With r2SCAN-D4//ωB97X-D3(BJ), we obtain for the gas-phase dissociative ionization e⁻ + Rh(hfac)(C2H4) → Rh(hfac) + C2H4⁺ + 2 e⁻ (hfac: hexafluoroacetylacetonato) (remark: not checked against measurements; a ground state's spin is unsure) a 0 K thermochemical limit for the reaction of 12.27 eV.
Calculations on the gas-phase DEA channel SiF$_3$(NH$_2$) + e⁻ → SiF$_3$ + NH$_2$⁻ with ωB97M-V//ωB97X-D3(BJ) (remark: not checked against measurements) yield a 0 K thermochemical limit for the reaction of 4.48 eV.
With B2GP-PLYP-D3(BJ)//ωB97X-D3(BJ), we obtain for dissociative electron capture by gaseous AsCl$_2$(SH) to give AsCl(SH)⁻ and atomic chlorine (remark: not checked against measurements) a 0 K thermochemical limit for the reaction of 1.31 eV.
With ωB97M-V//ωB97X-D3(BJ), we obtain for the gas-phase dissociative ionization e⁻ + Si(nPr)Cl → Si(nPr)⁺ + Cl + 2 e⁻ (remark: not checked against measurements) a 0 K thermochemical limit for the reaction of 11.07 eV.
With ωB97M-V//ωB97X-D3(BJ), we obtain for the gas-phase ion-pair formation e⁻ + MoOCl(OMe) → MoO(OMe)⁺ + Cl⁻ + e⁻ (remark: not checked against measurements) a 0 K thermochemical limit for the reaction of 8.37 eV.
Calculations on the gas-phase dissociative ionization e⁻ + TiCp2Cl2 → TiCpCl2⁺ + Cp + 2 e⁻ with B2GP-PLYP-D3(BJ)//ωB97X-D3(BJ) (remark: not checked against measurements) yield a 0 K thermochemical limit for the reaction of 10.35 eV.
Calculations on dissociative electron attachment to gas-phase CuCl(OH) yielding Cl⁻ and Cu(OH) with r2SCAN-D4//ωB97X-D3(BJ) (remark: not checked against measurements; the double hybrid and the other functionals disagree) yield a 0 K thermochemical limit for the reaction of 0.08 eV.
Calculations on the gas-phase dissociative electron attachment e⁻ + n-C6H14 → CH3CH2CH2CH2CH2 + CH3⁻ (parent molecule: hexane) with ωB97M-V//ωB97X-D3(BJ) (remark: not checked against measurements) yield a 0 K thermochemical limit for the reaction of 3.75 eV.
With r2SCAN-D4//ωB97X-D3(BJ), we obtain for Cl⁻ formation from gaseous WCl$_5$(OH$_2$) by electron-induced ion-pair dissociation, leaving WCl$_4$(OH$_2$)⁺ (remark: not checked against measurements) a 0 K thermochemical limit for the reaction of 6.83 eV.
With CCSD(T)//ωB97X-D3(BJ), we obtain for the gas-phase dissociative electron attachment e⁻ + GaMe(NH2)2 → GaMe(NH2)⁻ + NH2 (remark: not checked against measurements) a 0 K thermochemical limit for the reaction of 2.73 eV.
With B2GP-PLYP-D3(BJ)//ωB97X-D3(BJ), we obtain for the electron-impact fragmentation of CrO$_2$H$_2$ gas into a rearranged Cr(O)H$_2$⁺ cation and the atomic anion O⁻ (remark: not checked against measurements; the double hybrid and the other functionals disagree; spin-contaminated) a 0 K thermochemical limit for the reaction of 13.50 eV.
With ωB97M-V//ωB97X-D3(BJ), we obtain for the gas-phase ion-pair formation e⁻ + Zr(NH2)2(NMe2)2 → Zr(NH2)2(NMe2)⁺ + NMe2⁻ + e⁻ (remark: not checked against measurements) a 0 K thermochemical limit for the reaction of 8.76 eV.
Calculations on the gas-phase dissociative electron attachment e⁻ + IrCl2Br → IrCl2⁻ + Br with ωB97M-V//ωB97X-D3(BJ) (remark: not checked against measurements) yield a 0 K thermochemical limit for the reaction of -1.23 eV.
Calculations on the gas-phase dissociative electron attachment e⁻ + TeCl(NMe2) → TeCl⁻ + NMe2 with PBE0-D3(BJ)//ωB97X-D3(BJ) (remark: not checked against measurements) yield a 0 K thermochemical limit for the reaction of -0.36 eV.
With r2SCAN-D4//ωB97X-D3(BJ), we obtain for dissociative electron attachment to gas-phase Co(SiH$_3$)(CO)$_3$ producing Co(SiH$_3$)(CO)$_2$⁻ and CO (remark: not checked against measurements; the double hybrid and the other functionals disagree) a 0 K thermochemical limit for the reaction of 0.00 eV.
With PBE0-D3(BJ)//ωB97X-D3(BJ), we obtain for the gas-phase dissociative electron attachment e⁻ + SiCl3(NEt2) → SiCl2(NEt2) + Cl⁻ (remark: not checked against measurements) a 0 K thermochemical limit for the reaction of 1.10 eV.
Calculations on the gas-phase dissociative electron attachment e⁻ + GaMe2 → GaMe + CH3⁻ with r2SCAN-D4//ωB97X-D3(BJ) (remark: not checked against measurements) yield a 0 K thermochemical limit for the reaction of 1.55 eV.
With CCSD(T)//ωB97X-D3(BJ), we obtain for the gas-phase dissociative ionization e⁻ + ZnMe(OSiH3) → ZnMe + SiH3O⁺ (rearranged) + 2 e⁻ (remark: not checked against measurements) a 0 K thermochemical limit for the reaction of 11.05 eV.
Calculations on the gas-phase electron-impact dissociative ionization e + TaS$_2$ → TaS⁺ + S + 2e with B2GP-PLYP-D3(BJ)//ωB97X-D3(BJ) (remark: not checked against measurements; a ground state's spin is unsure) yield a 0 K thermochemical limit for the reaction of 12.86 eV.
Calculations on the gas-phase dissociative electron attachment e⁻ + InH2(hmds) → InH2 + hmds⁻ (hmds: bis(trimethylsilyl)amido) with ωB97M-V//ωB97X-D3(BJ) (remark: not checked against measurements) yield a 0 K thermochemical limit for the reaction of 0.92 eV.
With CCSD(T)//ωB97X-D3(BJ), we obtain for the gas-phase electron-impact dissociative ionization e + AlH$_2$(OSiH$_3$) → AlH(OSiH$_3$)⁺ + H + 2e (remark: not checked against measurements) a 0 K thermochemical limit for the reaction of 10.57 eV.
Calculations on the gas-phase EI fragmentation pathway MoBr2(CO)2 + e⁻ → MoBr(CO)2 + Br⁺ + 2e⁻ with PBE0-D3(BJ)//ωB97X-D3(BJ) (remark: not checked against measurements; a ground state's spin is unsure) yield a 0 K thermochemical limit for the reaction of 15.23 eV.
With B2GP-PLYP-D3(BJ)//ωB97X-D3(BJ), we obtain for the gas-phase dissociative ionization e⁻ + SeH(OtBu) → Se(OtBu)⁺ + H + 2 e⁻ (remark: not checked against measurements) a 0 K thermochemical limit for the reaction of 10.94 eV.
With PBE0-D3(BJ)//ωB97X-D3(BJ), we obtain for dissociative electron capture by gaseous HfClBr to give HfCl⁻ and atomic bromine (remark: not checked against measurements) a 0 K thermochemical limit for the reaction of 4.08 eV.